Computed values

InP:Cd (N_Cd = 1.2×10¹⁵ cm⁻³, ε = +0.56%) was studied in VASP (r2SCAN) (remark: the next with an even envelope), where its splitting to the next level equals 26.4 meV.
GaAs doped with silicon to a concentration of 1.8×10¹⁴ cm⁻³ at a strain of +0.3% was studied in effective-mass theory with HSE06 parameters and dopant level (remark: the next with an even envelope), where its splitting to the next level equals 12.9 meV.
Ga-doped Si with a dopant concentration of 4×10¹⁴/cm³ and +0.45% strain was studied in VASP (PBEsol) (remark: the next with an even envelope), where its splitting to the next level equals 30.3 meV.
Within effective-mass theory with HSE06 parameters and dopant level, GaAs with 1×10¹³ cm⁻³ Ge at +0.45% strain (remark: the next with an even envelope) is found to have a splitting to the next level of 19.2 meV.
GaP:Mg ([Mg] = 2×10¹⁶ cm⁻³, ε = +0.43%) was studied in effective-mass theory with HSE06 parameters and dopant level (remark: the next with an even envelope), where its splitting to the next level equals 24.8 meV.
Within VASP (r2SCAN), InP:Si (N_Si = 1.2×10¹⁵ cm⁻³, ε = +0.52%) (remark: the next with an even envelope) is found to have a splitting to the next level of 25.1 meV.
InP:Hg ([Hg] = 1×10¹⁶ cm⁻³, ε = +0.6%) was studied in VASP (r2SCAN) (remark: the next with an even envelope), where its splitting to the next level equals 29.1 meV.
Within VASP (r2SCAN), InP at strain ε = +0.315% (Be content 2×10¹³ cm⁻³) (remark: the next with an even envelope) is found to have a splitting to the next level of 14.3 meV.